DFT results

According to PBEsol, trigonal MgCaNi2P2 in P-3m1 has a C33 of 125.4 GPa, a C44 of 53.61 GPa, an intraband plasma frequency ω_p (isotropic average) of 4.582 eV, a Drude plasma frequency for light polarized in the basal plane of 4.948 eV, an unscreened plasma frequency along c of 3.745 eV and a directionally averaged resistivity–mean free path product of 12.73 10⁻¹⁶ Ω m².
According to PBEsol, tetragonal Cd5OSe4 in I-4m2 has a C33 of 59.52 GPa, a C44 of 17.49 GPa, a Poisson's ratio ν_H in the Hill approximation of 0.389, a longitudinal wave speed c_L in a polycrystal of 3.612 km s⁻¹, a transverse acoustic velocity v_T in polycrystalline form of 1.541 km s⁻¹ and a Debye characteristic temperature from elastic data of 177.3 K.
At the PBEsol level, SrRh4P3 in P4/mmm shows a C33 of 120.5 GPa, a C44 of 49.46 GPa, a Poisson's ratio ν_H in the Hill approximation of 0.269, a longitudinal wave speed c_L in a polycrystal of 5.296 km s⁻¹, a transverse acoustic velocity v_T in polycrystalline form of 2.978 km s⁻¹ and a Debye characteristic temperature from elastic data of 390.1 K.
According to PBEsol, rhombohedral Zr2MnZn3 in R-3m has a C33 of 219.7 GPa, a C44 of 83.95 GPa, a maximum site-projected spin moment of 2.611 μB, a Poisson's ratio ν_H in the Hill approximation of 0.248, a longitudinal wave speed c_L in a polycrystal of 5.285 km s⁻¹ and a transverse acoustic velocity v_T in polycrystalline form of 3.059 km s⁻¹.
According to PBEsol, hexagonal Hf2Ti2Al3 in P6/mmm has a C33 of 234.7 GPa, a C44 of 93.23 GPa, a Poisson's ratio ν_H in the Hill approximation of 0.198, a longitudinal wave speed c_L in a polycrystal of 5.785 km s⁻¹, a transverse acoustic velocity v_T in polycrystalline form of 3.549 km s⁻¹ and a Debye characteristic temperature from elastic data of 451.4 K.
According to PBEsol, tetragonal YZn2Al2 in I4/mmm has a C33 of 142.9 GPa, a C44 of 65.88 GPa, a Poisson's ratio ν_H in the Hill approximation of 0.242, a longitudinal wave speed c_L in a polycrystal of 5.667 km s⁻¹, a transverse acoustic velocity v_T in polycrystalline form of 3.307 km s⁻¹ and a Debye characteristic temperature from elastic data of 417.9 K.
According to HSE06, tetragonal W2Al in I4/mcm has a C33 of 428.2 GPa, a C44 of 122.5 GPa, a Poisson's ratio ν_H in the Hill approximation of 0.296, a longitudinal wave speed c_L in a polycrystal of 5.396 km s⁻¹, a transverse acoustic velocity v_T in polycrystalline form of 2.906 km s⁻¹ and a Debye characteristic temperature from elastic data of 390.4 K.
At the rev-vdW-DF2 level, trigonal Sn3SSe3Te2 in P3m1 shows a C33 of 24.45 GPa, a C44 of 9.01 GPa and a Poisson's ratio ν_H in the Hill approximation of 0.316.
According to PBEsol, tetragonal V4CrFe in P4/mmm has a C33 of 386.2 GPa, a C44 of 55.89 GPa, a Poisson's ratio ν_H in the Hill approximation of 0.353, a longitudinal wave speed c_L in a polycrystal of 6.825 km s⁻¹, a transverse acoustic velocity v_T in polycrystalline form of 3.251 km s⁻¹ and a Debye characteristic temperature from elastic data of 475.4 K.
At the PBEsol level, rhombohedral BaNiBr6 in R-3m shows a C33 of 61.82 GPa, a C44 of 16.38 GPa, a Poisson's ratio ν_H in the Hill approximation of 0.295, a longitudinal wave speed c_L in a polycrystal of 2.790 km s⁻¹, a transverse acoustic velocity v_T in polycrystalline form of 1.504 km s⁻¹ and a Debye characteristic temperature from elastic data of 165.7 K.
At the r2SCAN level, hexagonal Mo2Cu3Ni in P-6m2 shows a C33 of 328.3 GPa, a C44 of 52.98 GPa, a Poisson's ratio ν_H in the Hill approximation of 0.398, a longitudinal wave speed c_L in a polycrystal of 5.227 km s⁻¹, a transverse acoustic velocity v_T in polycrystalline form of 2.155 km s⁻¹ and a Debye characteristic temperature from elastic data of 309.1 K.
According to PBEsol, tetragonal CuAu2AsSe4 in I-42m has a C33 of 85.55 GPa, a C44 of 20.88 GPa, a highest Γ-point phonon frequency of the simulation cell of 204.4 cm^-1, a Poisson's ratio ν_H in the Hill approximation of 0.417, a longitudinal wave speed c_L in a polycrystal of 3.403 km s⁻¹ and a transverse acoustic velocity v_T in polycrystalline form of 1.286 km s⁻¹.
According to PBEsol, tetragonal TiTaCu in P4/nmm has a C33 of 244.5 GPa, a C44 of 82.77 GPa, an intraband plasma frequency ω_p (isotropic average) of 5.254 eV, a Drude plasma frequency for light polarized in the basal plane of 5.950 eV, an unscreened plasma frequency along c of 3.462 eV and a directionally averaged resistivity–mean free path product of 7.720 10⁻¹⁶ Ω m².
According to PBEsol, trigonal RuCu2Al3 in P-3m1 has a C33 of 293.5 GPa, a C44 of 49.04 GPa, an intraband plasma frequency ω_p (isotropic average) of 5.102 eV, a Drude plasma frequency for light polarized in the basal plane of 5.281 eV, an unscreened plasma frequency along c of 4.725 eV and a directionally averaged resistivity–mean free path product of 13.04 10⁻¹⁶ Ω m².
At the PBEsol level, tetragonal VMoPd in P4/nmm shows a C33 of 315.7 GPa, a C44 of 79.21 GPa, a Poisson's ratio ν_H in the Hill approximation of 0.346, a longitudinal wave speed c_L in a polycrystal of 5.877 km s⁻¹, a transverse acoustic velocity v_T in polycrystalline form of 2.853 km s⁻¹ and a Debye characteristic temperature from elastic data of 393.1 K.
At the LDA level, Mg2SbN in R-3m shows a C33 of 152.1 GPa, a C44 of 15.70 GPa, a Poisson's ratio ν_H in the Hill approximation of 0.292, a longitudinal wave speed c_L in a polycrystal of 5.367 km s⁻¹, a transverse acoustic velocity v_T in polycrystalline form of 2.908 km s⁻¹ and a Debye characteristic temperature from elastic data of 381.1 K.
At the HSE06 level, tetragonal MoPt4 in I4/m shows a C33 of 422.1 GPa, a C44 of 150.7 GPa, a Poisson's ratio ν_H in the Hill approximation of 0.325, a longitudinal wave speed c_L in a polycrystal of 4.817 km s⁻¹, a transverse acoustic velocity v_T in polycrystalline form of 2.451 km s⁻¹ and a Debye characteristic temperature from elastic data of 331.6 K.
At the HSE06 level, tetragonal YRh2NiB in P4/mmm shows a C33 of 314.6 GPa, a C44 of 67.51 GPa, a Poisson's ratio ν_H in the Hill approximation of 0.299, a longitudinal wave speed c_L in a polycrystal of 5.883 km s⁻¹, a transverse acoustic velocity v_T in polycrystalline form of 3.152 km s⁻¹ and a Debye characteristic temperature from elastic data of 437.4 K.
According to r2SCAN, rhombohedral Ag2InSnSb2 in R3m has a C33 of 71.67 GPa, a C44 of 7.67 GPa, a Poisson's ratio ν_H in the Hill approximation of 0.442, a longitudinal wave speed c_L in a polycrystal of 3.130 km s⁻¹, a transverse acoustic velocity v_T in polycrystalline form of 1.013 km s⁻¹ and a Debye characteristic temperature from elastic data of 116.3 K.
According to PBEsol, tetragonal KZn4Sb3 in P4/mmm has a C33 of 36.25 GPa, a C44 of 4.31 GPa, a Poisson's ratio ν_H in the Hill approximation of 0.396, a longitudinal wave speed c_L in a polycrystal of 2.608 km s⁻¹, a transverse acoustic velocity v_T in polycrystalline form of 1.081 km s⁻¹ and a Debye characteristic temperature from elastic data of 123.6 K.
At the PBEsol level, trigonal NbW2RuN4 in P3m1 shows a C33 of 620.3 GPa, a C44 of 94.31 GPa, a Poisson's ratio ν_H in the Hill approximation of 0.318, a longitudinal wave speed c_L in a polycrystal of 6.268 km s⁻¹, a transverse acoustic velocity v_T in polycrystalline form of 3.235 km s⁻¹ and a Debye characteristic temperature from elastic data of 498.3 K.
According to PBEsol, Ba2HFCl2 in P-4m2 has a C33 of 58.43 GPa, a C44 of 20.12 GPa, a Poisson's ratio ν_H in the Hill approximation of 0.298, a longitudinal wave speed c_L in a polycrystal of 3.931 km s⁻¹, a transverse acoustic velocity v_T in polycrystalline form of 2.109 km s⁻¹ and a Debye characteristic temperature from elastic data of 249.1 K.
At the PBEsol level, BaHgBiH in P4/nmm shows a C33 of 49.84 GPa, a C44 of 20.90 GPa, a Poisson's ratio ν_H in the Hill approximation of 0.277, a longitudinal wave speed c_L in a polycrystal of 2.659 km s⁻¹, a transverse acoustic velocity v_T in polycrystalline form of 1.478 km s⁻¹ and a Debye characteristic temperature from elastic data of 168.2 K.
At the PBEsol level, tetragonal K2AgOI in P4/mmm shows a C33 of 124.0 GPa, a C44 of 15.90 GPa, a Poisson's ratio ν_H in the Hill approximation of 0.253, a longitudinal wave speed c_L in a polycrystal of 3.545 km s⁻¹, a transverse acoustic velocity v_T in polycrystalline form of 2.038 km s⁻¹ and a Debye characteristic temperature from elastic data of 228.0 K.
According to PBEsol, tetragonal Au2InAl3 in P-4m2 has a C33 of 132.2 GPa, a C44 of 40.38 GPa, an intraband plasma frequency ω_p (isotropic average) of 7.394 eV, a Drude plasma frequency for light polarized in the basal plane of 7.492 eV, an unscreened plasma frequency along c of 7.193 eV and a directionally averaged resistivity–mean free path product of 10.92 10⁻¹⁶ Ω m².
At the PBEsol level, TiVCN in P4mm shows a C33 of 632.1 GPa, a C44 of 177.4 GPa, a Poisson's ratio ν_H in the Hill approximation of 0.227, a longitudinal wave speed c_L in a polycrystal of 10.03 km s⁻¹, a transverse acoustic velocity v_T in polycrystalline form of 5.961 km s⁻¹ and a Debye characteristic temperature from elastic data of 942.0 K.
According to PBEsol, tetragonal SnCd4Se5 in I-4 has a C33 of 57.43 GPa, a C44 of 2.78 GPa, a Poisson's ratio ν_H in the Hill approximation of 0.458, a longitudinal wave speed c_L in a polycrystal of 3.140 km s⁻¹, a transverse acoustic velocity v_T in polycrystalline form of 0.878 km s⁻¹ and a Debye characteristic temperature from elastic data of 96.19 K.
At the PBEsol level, Mg4NbO5 in I4/m shows a C33 of 359.8 GPa, a C44 of 87.57 GPa, a Poisson's ratio ν_H in the Hill approximation of 0.269, a longitudinal wave speed c_L in a polycrystal of 7.856 km s⁻¹, a transverse acoustic velocity v_T in polycrystalline form of 4.417 km s⁻¹ and a Debye characteristic temperature from elastic data of 683.0 K.
At the HSE06 level, tetragonal Ni5InTe in P4/mmm shows a C33 of 195.2 GPa, a C44 of 62.03 GPa, a Poisson's ratio ν_H in the Hill approximation of 0.370, a longitudinal wave speed c_L in a polycrystal of 4.751 km s⁻¹, a transverse acoustic velocity v_T in polycrystalline form of 2.156 km s⁻¹ and a Debye characteristic temperature from elastic data of 300.9 K.
According to PBEsol, tetragonal Ta3W3N4 in P4mm has a C33 of 578.7 GPa, a C44 of 153.8 GPa, a Poisson's ratio ν_H in the Hill approximation of 0.271, a longitudinal wave speed c_L in a polycrystal of 6.038 km s⁻¹, a transverse acoustic velocity v_T in polycrystalline form of 3.383 km s⁻¹ and a Debye characteristic temperature from elastic data of 497.1 K.
At the PBEsol level, Ba2SbBr in P4/mmm shows a C33 of 90.40 GPa, a C44 of 9.31 GPa, a Poisson's ratio ν_H in the Hill approximation of 0.263, a longitudinal wave speed c_L in a polycrystal of 3.157 km s⁻¹, a transverse acoustic velocity v_T in polycrystalline form of 1.792 km s⁻¹ and a Debye characteristic temperature from elastic data of 173.9 K.
At the PBEsol level, V4Pt in R-3m shows a C33 of 360.5 GPa, a C44 of 106.8 GPa, an intraband plasma frequency ω_p (isotropic average) of 4.344 eV, a Drude plasma frequency for light polarized in the basal plane of 4.068 eV, a directionally averaged resistivity–mean free path product of 9.094 10⁻¹⁶ Ω m² and a resistivity–mean free path product in the basal plane of 10.09 10⁻¹⁶ Ω m².